Computed values

Task: estimate the r²SCAN result for MgNi2Al2 (P4/mbm, No. 127).
Answer: wavelength of the dip in reflectivity 740 nm and reflectance at the dip 54 %

Q: What does r²SCAN give for TiSnBi (Fddd, No. 70)?
A: The real part of the relative permittivity at 633 nm is 1.5 and the imaginary relative permittivity (2nk) at 633 nm is 27.

Q: What does r²SCAN give for Nb4AlSnC2 (P-6m2, No. 187)?
A: The average Bader charge of Nb is 1.17 e, the average Bader charge of Al is -0.31 e, the average Bader charge of Sn is -0.64 e and the average Bader charge of C is -1.86 e.

Task: estimate the HSE06 result for NaLiPaS3 (P21/m, No. 11).
Answer: computed electronic band gap 2.08 eV

Q: What does r²SCAN shifted to the HSE06 gap give for CsNa(BF4)2 (R-3)?
A: The direct absorption edge (α = 1 μm⁻¹) is 10.90 eV, the computed onset energy in excess of the band gap E_g is 0.69 eV, the direct absorption edge (α = 10 μm⁻¹) is 11.34 eV, the linear absorption coefficient (direct transitions, 589 nm) is 0.00 per μm and the photovoltaic efficiency limit of a 0.5 μm film from direct optical transitions is 0.0 %.

Task: estimate the r²SCAN+rVV10 result for TlNdS2 (R-3m, No. 166).
Answer: splitting of the top two valence bands 1.07 eV

Q: What does r²SCAN give for LaRh2Al5 (Immm, No. 71)?
A: The imaginary part of the dielectric constant due to interband transitions at 3 eV is 10 and the imaginary part of the dielectric constant due to interband transitions at 5 eV is 7.9.

Q: What does r²SCAN+rVV10 give for HgCl2 (Pnma, No. 62)?
A: The E_f is -0.84 eV atom⁻¹.
As measured, HgCl2 (Pnma) has a formation enthalpy of -224.3 kJ/mol (298.15 K).

Task: estimate the r²SCAN+rVV10 result for C8H10N4O2 (P21/c).
Answer: E_above_hull 283 meV/atom, cohesive energy E_c 4.72 eV atom⁻¹ and crystal density 1.60 g/cc

Task: estimate the r²SCAN result for Sc6CoAl2 (P-62m, No. 189).
Answer: absorption cross section per unit volume of a small sphere in water from 400 to 700 nm 19 μm²/μm³ and absorption cross section per unit volume of a small sphere in water from 700 to 1350 nm 6.0 μm²/μm³

Task: estimate the r²SCAN result for RuNbO4 (I41md, No. 109).
Answer: B/G ratio 2.49, longitudinal sound velocity v_L 7.74 km/s, transverse sound velocity 3.96 km/s, mean acoustic wave velocity 4.43 km/s, characteristic Debye temperature Θ 590 K and minimum lattice thermal conductivity κ_min 1.7 W/m-K

Task: estimate the r²SCAN result for CaHfAu2 (P4/mmm, No. 123).
Answer: average volume per atom 21.6 Å3/atom

Task: estimate the r²SCAN result for CaH2P2O7 (C2/c, No. 15).
Answer: elastic constant C46 10.5 GPa

Task: estimate the r²SCAN result for CaTl3 (Pm-3m).
Answer: bulk modulus B_0 37 GPa

Task: estimate the r²SCAN result for SrRuAgP (P4/nmm, No. 129) (remark: metallic, and in good metals electrons carry most of the heat).
Answer: B/G ratio 2.39, longitudinal sound velocity v_L 4.07 km/s, transverse sound velocity 2.11 km/s, mean acoustic wave velocity 2.36 km/s, characteristic Debye temperature Θ 251 K and minimum lattice thermal conductivity κ_min 0.59 W/m-K

Task: estimate the r²SCAN result for Cs2AgClF8 (Immm, No. 71).
Answer: minimum Cl–F interatomic distance 1.82 Å, minimum Ag–F interatomic distance 1.92 Å and minimum Cs–F interatomic distance 2.90 Å